PET-OMat-S+D3(BJ) (machine-learned potential) run on InGaSeTe (R3m), neutral In vacancy (next to 1 Ga and 3 Te), 32-atom cell, from the pure elements finished: defect formation energy = 2.3 eV
PBEsol+D3(BJ) run on trigonal PbRbSbCl₆ (P312), neutral hydrogen in an interstitial position (Hᵢ), 27-atom cell, chemical potentials of the pure elements (remark: doubtful: it includes the strain energy of another functional's geometry) finished: defect formation energy = 1.3 eV